First-principles data

At the r²SCAN+rVV10 level, GaNdTe<sub>2</sub> [Cmcm, No. 63] shows a bulk elastic modulus of 52 GPa.
According to r2SCAN, CuPdLi [P4mm, No. 99] has a bulk elastic modulus of 94 GPa.
According to r2SCAN, PtZn2Al [P63/mmc] has a bulk elastic modulus of 137 GPa.
At the r2SCAN level, SrRh2Si2 [I4/mmm] shows a bulk elastic modulus of 92 GPa.
At the r2SCAN level, Hf<sub>8</sub>AuMg<sub>15</sub>O<sub>32</sub> [P1, No. 1] shows a bulk elastic modulus of 139 GPa.
According to r2SCAN, Al<sub>2</sub>OsPa [P2<sub>1</sub>/m, No. 11] has a bulk elastic modulus of 142 GPa.
According to r2SCAN, Al<sub>20</sub>YGd<sub>11</sub>O<sub>48</sub> [F222, No. 22] has a bulk elastic modulus of 185 GPa.
According to r2SCAN, RhMg<sub>2</sub>Ca [Pnma, No. 62] has a bulk elastic modulus of 57 GPa.